Calculated properties

Cs2Cd2O3 (space group C2/m), (001) surface plane / r2SCAN+rVV10 / ionization potential 3.04 eV
Be(OH)2 (space group Cmc2_1), (110) surface plane / r2SCAN+rVV10 / ionization potential 6.31 eV
Th5O8Te2 (space group I4/mmm), (001) surface plane / r2SCAN+rVV10 / ionization potential 6.01 eV
LaB4N5 (space group P2_1), (10-2) surface plane / r2SCAN+rVV10 / ionization potential 3.58 eV
LiBeAs (space group P4/nmm), (001) surface plane / r2SCAN+rVV10 / ionization potential 3.26 eV
BeAl2O4 (space group Fd-3m), (211) surface plane / DFT (r2SCAN) / ionization potential 6.29 eV
Cs4PdPtC4 (space group P-3m1), (10-10) surface plane / r2SCAN+rVV10 / ionization potential 1.65 eV
HfNBr (space group Pmmn), (001) surface / r2SCAN+D4 / ionization potential 6.40 eV